Computed values

formula	symmetry	system	method	remark	result
Si₂H₆* dissociation to SiH₃SiH₂* + H* on the Si-terminated (011) surface of MnP-type RhSi, axes ordered b < a < c, with a precoverage of 12.6 Si per nm²	-	A = 1.58 nm²	harmonic transition-state theory on RPBE//rev-vdW-DF2	the search may have missed a lower arrangement of the layer	log10 of the backward rate constant in s⁻¹ (300 °C, per site at unit coverages) 2.7; log10 of the reaction probability per collision from the gas (300 °C) -8.6
H-Si(111) surface with each top Si atom singly terminated	-	etch step (*Si)GeF3 → *SiF + GeF2(g) (GeF2 leaving), in-plane cell area of 1.15 nm²	transition-state theory on r2SCAN+rVV10	this method missed its lab check on barriers	log10 of the rate constant of crossing the barrier in s⁻¹ (25 °C) -6.0; log10 of the rate constant of crossing the barrier in s⁻¹ (250 °C) 2.2; log10 of the rate constant of crossing the barrier in s⁻¹ (600 °C) 6.6
alpha-quartz SiO2	P3221	S on O's site next to Zr on Si's site, net spin 1 μB at charge -1 and 0 μB at charge -2	r2SCAN meta-GGA	it has rearranged away from the named sites; one vibration describes it poorly; from an extrapolated curve; such barriers missed their lab check, and real ones can be far lower	Marcus capture barrier (electron capture at charge -1) 0.38 eV; Marcus capture barrier (hole capture at charge -2) 2.00 eV
Ge-doped polar orthorhombic Hf₀.₂₅Zr₀.₇₅O₂ (Pca2₁) with Ge on 3.12% of cation sites	-	zero stress, single Zr₂₄Hf₇GeO₆₄ SQS cell, homogeneous polarization switching with polar and spacer layers interchanged	r2SCAN+rVV10	this method missed its lab check; another path to the same state is lower; real films switch at far lower fields	intrinsic coercive field from the path's steepest slope (forward) 13.8 MV/cm; intrinsic coercive field from the path's steepest slope (backward) 14.1 MV/cm
ferroelectric orthorhombic HfO₂	-	substitutional Co impurity at the Hf site (Co_Hf)	r2SCAN meta-GGA	this charge state isn't settled	Bader charge of the Co atom (defect charge +3) 1.69 e; Bader charge of the Co atom (defect charge +2) 1.70 e; Bader charge of the Co atom (defect charge +1) 1.74 e; Bader charge of the Co atom (defect charge 0) 1.67 e; Bader charge of the Co atom (defect charge -1) 1.69 e; Bader charge of the Co atom (defect charge -2) 1.40 e
otherwise H-terminated diamond (111) surface	-	reaction H(g) + NH2* → NH* + H2(g) (abstraction by a radical) at a surface C atom, H adsorbed on a neighbouring C atom, 0.88 nm² slab cell	rev-vdW-DF2//r2SCAN+rVV10	r2SCAN+rVV10 missed its lab check on barriers	activation barrier (from the adsorbed state) 0.24 eV; transition-state energy (relative to the separated reactants) 0.08 eV; reverse barrier (from the adsorbed products) 0.49 eV; overall barrier (largest rise from any state to a later one, desorption included) 0.24 eV
hydroxylated wurtzite ZnO(0001) surface with 5.6 OH per nm² in bridge sites	-	C atom (bonded to 2 H, C and S) of intact adsorbed EtSH, coverage 0.92 × 10¹⁴ cm⁻²	r2SCAN on r2SCAN+rVV10 geometries	the slab has an unscreened polarization field; at best metastable, as a reacted form is lower; a bond of the surface opens	Bader charge of C (ground state) -0.11 e; Bader charge of C (with the core hole, counting its charge) -1.09 e; adsorbate's gain of Bader electrons with the core hole (which overstates the charge transfer) 0.20
interstitial hydrogen near the interface of a HfO₂ layer on Ga-terminated GaAs(001)	-	0.1 Å into the GaAs from interface 2, the lower cation-terminated (001) face of GaAs against HfO2, bonded to 1 O at charge +1, bonded to 1 Ga + 1 Hf at charge -1	HSE06 hybrid DFT	one site in one model	net spin moment (charge state -1) 0.00 μB; length of the H atom's shortest bond, to Ga (charge state -1) 1.617 Å; intrinsic atomic orbital (IAO) charge of the H atom (charge state -1) -0.17 e
gaseous BClBr2	-	name: dibromochloroborane	G0W0@ωB97X-D3(BJ)//ωB97X-D3(BJ)	-	binding energy of occupied level 7 (counted from the highest, with levels of like energy grouped) 17.4 eV
wurtzite AlN	-	substitutional Pt impurity at the Al site (Pt_Al), charge -1, spin 1, about Cs symmetry, nucleus: Al with 4 N at 1.89 to 1.90 Å, 4.95 Å from the atom with the most spin	DD-PBE0 on HSE06 geometries	the isotropic part lacks core polarization	isotropic ²⁷Al hyperfine coupling a 8.13 MHz; axial ²⁷Al hyperfine coupling b (A∥ = a + 2b) 0.88 MHz
bare Cu(100)	-	C atom (bonded to H and 2 O) of intact adsorbed HCOOH, coverage 0.99 per nm²	PBEsol ΔSCF on r2SCAN+rVV10 geometries	-	core-level C 1s binding energy (from the Fermi level, calibrated to one measured line) 287.52 eV
molecular O₂ at an interstitial site in a-In-Zn-O (In:Zn atomic ratio 1:1)	-	at a site beside a void where it rests at charge 0 as a triplet O2 molecule, with O bonded to Zn at 2.30 Å, In at 2.46 Å, and O bonded to Zn at 2.47 Å	r2SCAN meta-GGA	a learned potential made the glass; not checked against measurements, and a related check on crystals missed; one site in one model; includes a lasting rearrangement of the glass	transition level below conduction band (-1/-2) 0.47 eV
H interstitial in amorphous Sn-Zn-O (Sn:Zn = 1:1)	-	mean value over the sites	HSE06 (relaxed in HSE06)	a learned potential made the glass; not checked against measurements; the RPA puts such levels lower in energy	transition level below conduction band (+1/-1, counting only the hydride at -1) -1.04 eV
monoclinic ZrO₂	P2₁/c	F–Cl complex (F_O–Cl_O), charge -1, spin 1/2, on the O site with 3 Zr at a mean 2.09 Å and the O site with 3 Zr at a mean 2.09 Å, about C1 symmetry, nucleus: Zr with 7 O at 2.06 to 2.29 Å, 3.26 Å from the atom with the most spin	r2SCAN on HSE06 geometries	this charge is never the stable one	net spin on the atom (in its Voronoi cell) 0.082 electrons
reaction Al(C2H5)3(g) + 1/2 [NiCl2]2(g) → Ni(s) + Al(C2H5)Cl2(g) + C2H4(g) + C2H6(g)	-	-	r2SCAN+rVV10//rev-vdW-DF2	this method missed its lab check, putting depositions too far uphill	electronic reaction energy -2.64 eV; reaction free energy with each gas at 1 bar (200 °C) -3.47 eV; reaction free energy with each gas at 1 bar (300 °C) -3.63 eV; reaction free energy with each gas at 1 bar (400 °C) -3.79 eV
Cl_i near the a-HfO₂/a-In₃GaZn₂O₈ interface	-	0.3 Å into amorphous In₃GaZn₂O₈ from interface 2, bonded to 1 O + 1 Zn at charge +1 and to 2 Hf + 1 Zn at charge -1	TASK	one site in one model; a metastable level in HSE06; the glass itself may hold the carrier; includes a wider rearrangement of the stack; not converged with the cell's size; the same calculation in HSE06 missed its lab check	transition level above valence band of amorphous In3GaZn2O8 (+1/0) 0.81 eV
clean NiSi(010) surface (indexed in Pnma with b as the shortest axis)	-	C atom (bonded to 3 H and N; one of 8 alike) of intact adsorbed Zr(NMe2)4, coverage 0.44 × 10¹⁴ cm⁻²	PBEsol ΔSCF on r2SCAN+rVV10 geometries	its lab check passed, but had no case like this; the thin slab distorts; the surface is metastable, as it has a lower form; partly dissociated, with a bond stretched by over 18%; a charge-transfer final state, so the main line may lie higher	core-level C 1s binding energy (from the Fermi level, calibrated to one measured line) 285.92 eV
hexagonal GaN	-	vacancy–Cd complex (V_Ga–Cd_Ga), spin magnetic moments of 1 and 0 μB in charge states +1 and 0, respectively	r2SCAN meta-GGA	the same atoms are lower as another defect; such values missed their lab check	emission width at 0 K (electron capture at charge +1) 0.39 eV
amorphous In-Ga-Zn-O (In:Ga:Zn = 1:4:1)	-	In atom (neighbours O at 2.13, 2.16, 2.20, 2.21, 2.21 and 2.25 Å; nearest metal Zn at 3.03 Å; 6.15 Å from the defect) at an O vacancy holding one H (charge 0; as H on metal; the missing O was bonded to 1 In and 2 Ga; nearest metals Ga at 1.7 Å, Ga at 2.1 Å, In at 3.0 Å, Ga at 3.2 Å and Ga at 3.3 Å)	r2SCAN meta-GGA	not checked against measurements; a learned potential made the glass; it may ionize in a larger cell; this method's Ga and In couplings were 30 to 70% too small in two measured radicals; the isotropic part lacks core polarization; this form is never the stable one in HSE06	isotropic ¹¹⁵In hyperfine coupling 123 MHz; principal ¹¹⁵In hyperfine value (smallest in size) 121 MHz; principal ¹¹⁵In hyperfine value (middle in size) 122 MHz; principal ¹¹⁵In hyperfine value (largest in size) 125 MHz
β-Ga2O3	C2/m	In on Ga's site next to Si on Ga's site, charge +1, at a 6-fold site of Ga and a 4-fold site of Ga, C1 symmetry, local vibrational mode: the 3rd highest of 4, mainly a stretch of O-Si	r2SCAN meta-GGA	its lab check passed, but had no case like this	harmonic wavenumber 860 cm-1; harmonic wavenumber (³⁰Si in place of ²⁸Si at the defect's Si) 851 cm-1; harmonic wavenumber (¹⁸O in place of ¹⁶O at an O 1.65 Å from the defect's Si) 849 cm-1
TiN(100) (clean surface)	-	surface Ti atom (bonded to 5 N, and to Cl of the adsorbate; 0.1 Å below the adsorbate-free surface's top heavy atom; one of 2 alike) beside intact adsorbed AlMeCl2, coverage 0.86 × 10¹⁴ cm⁻²	r2SCAN+rVV10	-	shortest bond length Ti-N 2.04 Å; longest bond length Ti-N 2.23 Å; bond length Ti-Cl (to the adsorbate) 2.65 Å
(0001) surface of fluorinated α-Al₂O₃, 15.3 F atoms/nm²	-	ligand transfer F* + B(CH3)3 → CH3* + BF(CH3)2, which hands CH3 to a top Al atom (originally bonded to 3 O and 3 F), cell area 1.37 nm²	r2SCAN+rVV10	not checked against measurements; a surface atom is also pulled from its site	reaction energy (from the separated reactants to the adsorbed products, before desorption) 2.06 eV
zinc-blende InP	F4̄3m	vacancy–N complex (V_In–N_P), charge -2, spin 1/2, about Cs symmetry, nucleus: P with 3 In at 2.52 to 2.53 Å, 3.99 Å from the atom with the most spin, mean of 2 alike	PBEsol on HSE06 geometries	the isotropic part lacks core polarization; in a test radical the isotropic part was over 25% off the all-electron value	isotropic ³¹P hyperfine coupling a 59.3 MHz; axial ³¹P hyperfine coupling b (A∥ = a + 2b) 10.3 MHz
monoclinic Ga₂O₃ (β phase, C2/m) with a substitutional Ta density of 9.5×10²⁰/cm³ (2.5% of the Ga lattice sites)	-	neutral dopants periodically arranged on Cs sites with 6-fold oxygen coordination, undoped lattice constants from r2SCAN, SOC omitted	r2SCAN meta-GGA	not checked against measurements	mean energy of the minority-spin Ta d level in the conduction band (above the valence band edge) 5.15 eV; bottom of the minority-spin Ta d level in the conduction band (above the valence band edge) 4.93 eV; top of the minority-spin Ta d level in the conduction band (above the valence band edge) 5.43 eV; filling of the minority-spin Ta d level in the conduction band 0.0 %; share on Ta of the minority-spin Ta d level in the conduction band 64 %